crystal	case	theory	remark	quadrupole coupling C_Q of ¹¹⁵In [MHz]	field-gradient asymmetry η
amorphous In-Ga-Zn-O (In:Ga:Zn = 2:1:1)	In atom (bonded to 4 O and 2 H; to 5 O without the defect; 1.84 Å from the defect) at an O vacancy holding two H (charge 0; as two H on metals; the missing O was bonded to 1 In, 1 Ga and 2 Zn; nearest metals In at 1.9 Å, Ga at 2.0 Å, Zn at 2.1 Å, Zn at 2.2 Å and Zn at 3.6 Å)	r²SCAN	such values missed their lab check, which had only other elements; a learned potential made the glass	-217	0.52